Computed values

With HSE06, we obtain for As on N's site next to Mn on Ga's site in wurtzite GaN (space group P63mc) (charge +1, spin 3/2, about Cs symmetry, nucleus: Ga with 4 N at 1.94 to 1.98 Å, 3.29 Å from the atom with the most spin, mean of 2 alike) (remark: the isotropic part lacks core polarization) a ⁶⁹Ga A-tensor eigenvalue of least magnitude of 27.6 MHz, an intermediate-magnitude principal value of the ⁶⁹Ga hyperfine tensor of 27.9 MHz and a ⁶⁹Ga principal hyperfine coupling constant (largest in magnitude) of 32.7 MHz.